exchange reaction Pt(CH3)F5(g) + Al(CH3)3(g) → Pt(CH3)2F4(g) + Al(CH3)2F(g) / ωB97X-D3(BJ) / d(Pt–C) of the new bond in the first product: 2.06 angstrom / Mayer bond order (MBO) of the newly formed Pt–C bond in the first product: 0.80 / Pt Hirshfeld charge (first product): 0.77 e / new Al–F bond length in the second product: 1.67 angstrom / second-product Mayer bond order for the newly created Al–F bond: 1.06 / Al Hirshfeld charge (product 2): 0.65 e
InGaZnO4 [P2/m], N on O's site next to W on In's site, Ga and Zn ordered in rows, charge +1, spin 1/2, on the In site with 6 O at a mean 2.19 Å and the O site with 1 Ga and 3 In at a mean 2.15 Å, about Cs symmetry, nucleus: W with 1 N at 1.80 Å and 5 O at 2.02 to 2.33 Å, part of the defect and with the most spin / r2SCAN on HSE06 geometries (remark: sensitive to the k-mesh) / site spin magnetisation (Voronoi-cell integration): 0.753 electrons
C vacancy near the interface of SiO2 on the (1-100) face of 4H-SiC, at a depth of 3.7 Å in the 4H-SiC from interface 1, site bound to 4 Si / HISS (remark: one site in one model; the same calculation in HSE06 missed its lab check) / effective correlation energy U_eff at charge state +1: 0.36 eV / effective correlation energy U_eff at charge state 0: 1.12 eV / effective correlation energy U_eff at charge state -1: 0.04 eV
germanium dangling bond backed by three germanium atoms near the interface between nitrided GeO2 and (001) germanium, 0.9 Å into the Ge from interface 2, total charge 0, reaction: Ge• + H2 → Ge-H + H / LC-ωPBE (remark: one path at one site in one model; not checked against measurements) / reaction energy for infinitely separated reactants and products: 1.38 eV
an extra B atom in amorphous TiN, in one cell, at the most stable site, with nearby atoms N 1.48, Ti 2.23, Ti 2.43, Ti 2.44, Ti 2.48, Ti 2.58, Ti 2.63, Ti 2.67, Ti 2.83 Å away, without zero-point energy / PBEsol on rescaled r2SCAN geometries (remark: not checked against measurements; a learned potential made the glass) / E_sol per atom at the most stable site, α-rhombohedral B reference: -0.53 eV
reaction SiH3CH3* → SiH2CH3* + H* on Si-terminated C54-TiSi2(111) precovered with 3.9 (Cp) per nm², surface cell area 1.82 nm² / harmonic transition-state theory on RPBE//rev-vdW-DF2 (remark: the layer has a lower arrangement that the search missed; the reactant is unbound in this method, so this means little) / log10 k_fwd (s⁻¹) at 200 °C: -8.3 / log10 k_fwd (s⁻¹) at 300 °C: -5.0 / log10 k_fwd (s⁻¹) at 400 °C: -2.7
Ir(100): cyclo[C(CH3)CH(O)CHCCH]* → cyclo[C(CH3)CCCHCH(O)]* + H* / r2SCAN+rVV10//rev-vdW-DF2 (remark: not checked against measurements) / energy change of the surface reaction, each species adsorbed on its own: -0.15 eV
tetragonal Pt2Si [I4/mmm], tensile axis ∥ [100], all other σ_ij = 0 / r2SCAN meta-GGA (remark: this method missed its lab check) / normalised ideal strength σ_id/E: 0.096
Sn–O bond cleavage in Sn(OH)3-OSn(OH)3 (a cluster model of SnO2) by H3PO4 in aqueous solution, no added explicit water, 1 mol L⁻¹ etchant, pathway initiated by coordination of the incoming group at the metal / ωB97M-V/SMD//B3LYP-D4 (remark: this method missed its lab check; includes the metal's uptake of water; the metal may hold too few waters; forms with a further bridge, which can be much lower, were left out) / third-intermediate electronic energy relative to separated reactants, before bond cleavage with a new non-water group on the metal centre: -99.8 kJ mol⁻¹ / electronic energy ΔE of transition state 4 (Sn–O bond rupture) referenced to the free reactants: -74.5 kJ mol⁻¹ / E_el(product complex) − E_el(separated reactants): -75.9 kJ mol⁻¹
Mo3Si [Pm-3n], free-standing 1.12 nm thick (110) film, 13 atomic layers, both faces Si-terminated, 300 K, current along [001] / RPBE on rescaled r2SCAN geometries (remark: not checked against measurements) / G_ball/W: 8.16 G₀/nm / Sharvin conductance per unit area: 0.559 ×10¹⁵ S/m² / area-normalized ballistic conductance relative to bulk: 0.695 / σ/σ_bulk in the constant relaxation time approximation with τ = τ_bulk: 0.472
amorphous SiO2 with 1.4 free OH per nm², top Si atom (originally bonded to 4 O) carrying 1 SCH3 (the surface has 1 H on its O atoms), 1.45 nm² surface cell / r2SCAN+rVV10 (remark: a state may be metastable; another Si also takes a fifth neighbour, which the equation doesn't show; one patch of a glass that a learned potential made; the site is in a strained three-membered ring; the surface is metastable, as it has a lower form) / Bader charge of the Si atom: 3.22 e / sum of the Bader charges of the ligands: -0.71 e / distance the Si atom is displaced outwards: -0.27 angstrom / shortest Si–surface bond length: 1.62 angstrom
amorphous In-Ga-Zn-O (In:Ga:Zn = 4:1:1), O atom (bonded to 3 In and 1 Zn; 2.79 Å from the defect) at an O vacancy holding one H (charge -1; as H on metal; the missing O was bonded to 3 In; nearest metals In at 1.4 Å, In at 2.2 Å, In at 2.6 Å, In at 3.6 Å and Ga at 3.8 Å) / r2SCAN meta-GGA (remark: such values missed their lab check; a learned potential made the glass; metals trap two of the electrons, and in HSE06 such forms are almost never as stable as charge +1; includes a lasting rearrangement of the glass; the sign means little, as η is near 1) / oxygen-17 quadrupolar coupling C_Q: 2.77 MHz / quadrupole asymmetry parameter η: 0.95
third intermediate in the aqueous cleavage of the Si-O bond of Si(NH2)(OH)2-OSiH3 (a cluster model of silicon oxynitride) by HO2⁻ (keeping its O-O bond), 3 further explicit waters, etchant at 1 mol/L, associative path; at this point: adduct / ωB97M-V/SMD//B3LYP-D4 / Si-O WBO (bond to leaving group): 0.52 / partial charge on the central Si from IAO population analysis: 1.78 e / leaving O atom charge (IAO): -1.01 e
six-coordinated surface site of ScF3(100), ligand transfer F* + Hacac → acac* + HF, which hands acac to a top Sc atom (originally bonded to 6 F), 1.62 nm² surface cell / r2SCAN+rVV10 / ZPE correction to the adsorption energy before reaction: 0.03 eV / zero-point correction to ΔE_r, non-interacting reactants to non-interacting products: -0.09 eV
formation of SiH2N(CH3)2* and H* from SiH3N(CH3)2* on the Ni/Si-terminated NiSi(111) slab with Ni preadsorbed at an areal density of 7.8 nm⁻², surface cell area 1.16 nm² / optB88-vdW//rev-vdW-DF2 (remark: the same calculation in rev-vdW-DF2 missed its lab check on clean surfaces' barriers) / E_TS relative to the gas-phase reactant: -2.22 eV
acac adsorbed on Al-terminated θ-CuAl2(001) precovered with 10.9 Al per nm², 1.83 nm² cell, acac: acetylacetonate / rev-vdW-DF2 (remark: the surface itself rearranges; the layer rearranges into a higher form than its reference, and a lower one may exist) / Bader charge on the adsorbate (net): -2.62 e / adsorption-induced work function change: -0.44 eV / highest harmonic wavenumber of the adsorbate: 3041 1/cm
Mo2C [Pbcn], Ge on Mo's site, rich limits set by the pure elements or spontaneous vacancies, ignoring other compounds / r2SCAN meta-GGA (remark: not checked against measurements) / heat of solution of bulk germanium at the Mo-rich limit: 2.97 eV / heat of solution of bulk germanium at the C-rich limit: 2.71 eV
the transition state for diffusion of O into the Al-terminated RuAl(100) surface, the most weakly bound atom of an adsorbed layer of 5.6 O atoms/nm² (4 per cell), with the others left on the surface, between its most stable site up to 2.15 Å deep and that 2.15 to 4.3 Å deep / rev-vdW-DF2 (remark: the saddle leads to a state with another adatom moved) / height of O relative to the top atomic plane of the clean surface: -1.57 angstrom / O–Al nearest-neighbour distance: 1.78 angstrom / O–Ru nearest-neighbour distance: 1.93 angstrom / d(O–O) to the nearest other atom of the adlayer: 4.08 angstrom / Bader charge of the oxygen atom: -1.17 e
4H-SiC (P63mc) with Bi on 0.781% of the Si sites (3.8×10²⁰ cm⁻³), periodic array of neutral dopants, site beside 4 C (quasi-cubic), at the undoped r2SCAN lattice, site symmetry 3m, no spin-orbit coupling / r2SCAN meta-GGA (remark: not checked against measurements; another form is close in energy, and other methods may prefer it) / percentage contribution of bismuth to the conduction band minimum (CBM): 1.8 % / exchange splitting of the conduction band minimum (minority minus majority spin): 0.003 eV
amorphous In-Ga oxide (In:Ga = 1:2), Ga atom (neighbours O at 1.80, 1.92 and 1.92 Å; H at 1.55 Å; nearest metal Ga at 2.85 Å; 1.55 Å from the defect) at an O vacancy holding one H (charge -1; as H on metal; the missing O was bonded to 2 In and 1 Ga; nearest metals In at 1.9 Å, In at 1.9 Å, Ga at 1.9 Å, In at 3.3 Å and Ga at 3.5 Å) / LAK on r2SCAN geometries (remark: such values missed their lab check; a learned potential made the glass; metals trap two of the electrons, and in HSE06 such forms are almost never as stable as charge +1) / nuclear quadrupole coupling constant C_Q of ⁷¹Ga: 32.8 MHz / quadrupole asymmetry parameter η: 0.72
near-interface Si_C defect in Al2O3/4H-SiC(0001), 1-O, 3-Si bonded site 0.5 Å into 4H-SiC from interface 2, C face (000-1) against Al2O3 / HSE06 hybrid DFT (remark: one site in one model; this method missed its lab check) / 29Si isotropic hyperfine interaction at the main spin-bearing atom, charge state +1: 8.9 MHz
interstitial-type H defect near the interface of an orthorhombic HfO2(100) layer on non-crystalline Al2O3, on the a-Al2O3 side, 3.6 Å from interface 1, bonds: 1 O at charge +1, 2 Al at charge -1 / HSE06 hybrid DFT (remark: one site in one model; a metastable level; includes a wider rearrangement of the stack; this method missed its lab check) / ε(+1/0) − E_VBM (orthorhombic HfO2): 5.65 eV / (+1/0) thermodynamic charge transition level referenced to the conduction-band minimum of orthorhombic HfO2, positive downward: 0.38 eV / (+1/0) charge transition level above the VBM of amorphous Al2O3: 5.21 eV / depth of the (+1/0) defect level below the conduction band edge of amorphous Al2O3: 0.22 eV
amorphous Ga-Zn oxide (Ga:Zn = 1:1), O atom (bonded to 1 Ga and 3 Zn; 2.57 Å from the defect) at an O vacancy (charge 0; the missing O was bonded to 2 Ga and 2 Zn; nearest metals Ga at 1.2 Å, Ga at 1.6 Å, Zn at 2.4 Å, Zn at 2.4 Å and Zn at 3.4 Å) / r2SCAN meta-GGA (remark: not checked against measurements; a learned potential made the glass; with the core hole its sign may differ) / initial-state oxygen 1s core-electron binding energy minus its mean value in the film without defects: 0.21 eV / defect-induced initial-state shift in the O 1s binding energy of the same atom: 0.08 eV
4H-SiC [P63mc], phosphorus substituting for silicon adjacent to scandium substituting for silicon, 4H polytype, charge +1, spin 1/2, on the quasi-cubic site of Si and the quasi-cubic site of Si, about C1 symmetry, nucleus: P with 4 C at 1.75 to 1.83 Å, part of the defect, 5.14 Å from the atom with the most spin / HSE06 hybrid DFT / site spin magnetisation (Voronoi-cell integration): 0.000 electrons
HfF4(100) plus one HfF4 unit, reaction Hf(OCH3)* + 3 F* → HfF3(OCH3)(g) at the added Hf atom (originally bonded to 6 F), 1.52 nm² surface cell / r2SCAN+rVV10 (remark: not checked against measurements) / energy required for desorption of the etch product: 2.51 eV
restructured bare (001) surface of monoclinic HfO2 following uptake of 11.4 HBr per nm², 1.05 nm² surface cell / r2SCAN+rVV10 (remark: a rebuilt layer, which a real surface needn't reach; from a provisional projection) / ICOHP before modification, averaged over the intact back bonds between O and lifted surface Hf bound to 4 added Br: -7.50 eV / average ICOHP of the intact Hf–O back bonds after modification for a lifted surface Hf atom bonded to 4 added Br: -3.74 eV
a single Zn adatom at a B step (with a triangular microfacet) of Ru(0001) / GGA-PBEsol / energy at the lower step edge relative to the terrace: -0.554 eV
slab of Ge(111) whose top-layer atoms are each capped with one H, etch step (*Ge)3Ge(OCH3) + H2O(g) → (*Ge)2Ge(OCH3)(OH) + *GeH (H2O breaking the Ge-Ge back bond), 1.25 nm² surface cell / r2SCAN+rVV10 / zero-point contribution to the activation barrier measured from the adsorbed reactant: -0.14 eV / ZPE correction to E_TS (referenced to the separated reactants): -0.07 eV / zero-point energy correction to the adsorption energy prior to reaction: 0.06 eV / vibrational zero-point correction to the product energy with respect to the infinitely separated reactants: -0.01 eV
the aqueous oxidation of the In-P bond of In(OH)2(H2O)-PH2 (a cluster model of InP) by H2O2, 6 further explicit waters, etchant at 1 mol/L, multistep oxidation / PBE0-D3(BJ)/SMD//B3LYP-D4 (remark: this method missed its lab check; the metal has fewer neighbors than in many solids, so may react far more easily than its film; the metal may hold too few waters; ωB97M-V's barriers on metals are below measured ones) / free energy of activation ΔG_act (25 °C, max. rise from reactants or any prior minimum): 110.4 kJ mol⁻¹ / log10 of the pseudo-first-order Eyring rate constant per bond in s⁻¹ at 25 °C and 1 mol/L etchant: -6.5
zinc-blende GaP, magnesium substituting for gallium adjacent to a hydrogen interstitial defect, charge -1, spin 1/2, about Cs symmetry, nucleus: Ga with 4 P at 2.34 to 2.37 Å and 1 H at 2.61 Å, 3.88 Å from the atom with the most spin, mean of 2 alike / HSE06 hybrid DFT (remark: this charge is never the stable one) / site spin magnetisation (Voronoi-cell integration): 0.011 electrons / l = 0 projected spin population in the atom's PAW sphere: 0.009 electrons / integrated p spin density inside the atomic PAW sphere: 0.001 electrons / d-projected spin magnetization within the atom's PAW sphere: 0.002 electrons
SiO2 on strained Si0.5Ge0.5(001), lattice-matched in-plane to Si, Si dangling bond (backed by two Si and one Ge, a model of the Pb1 centre) near the interface, 1.0 Å into the Si0.5Ge0.5 from interface 1, total charge 0, reaction: Si• + HF → Si-F + H / HSE06 hybrid DFT (remark: one path at one site in one model; a route with other bond changes is lower; the released atom ends up bonded, not free; not checked against measurements) / TS energy referenced to the separated reactants, neutral dangling bond and gas-phase HF: 1.75 eV
wurtzite GaN, iron substituting for gallium adjacent to indium substituting for gallium, N↑ − N↓ equivalent to 4 μB at q = +1 and 5 μB at q = 0 / DD-r2SCAN (remark: from an extrapolated curve; such values missed their lab check) / reorganization energy in charge state +1, from the optimized geometry of charge state 0: 0.30 eV / dimensionless Huang–Rhys coupling constant S for the defect relaxing in charge state +1 from its charge 0 geometry: 5.8